Simulation summary

Compound	Symmetry	Theory	Remark	μ_0M_s [T]	Energy change from FM to the most stable non-FM ordering [meV per magnetic atom]
F6 Mg1 Mn1	R-3	r2SCAN+U	the magnetic order is undecided	0.37	0.0